Computed values

| Formula | Symmetry | Functional | Valence-band effective DOS at 300 K [per cm³] | VB1–VB2 splitting in the spin channel of the VBM [eV] | Energy distance to the opposite-spin VBM [eV] |
|---|---|---|---|---|---|
| Ce3NbO4S3 | Pbam | r2SCAN | 7e+20 | 0.00 | 2.19 |